DFT results

CdZnSn2As4 (space group I-4), at 1.5 GPa; TASK; calculated band gap 0.69 eV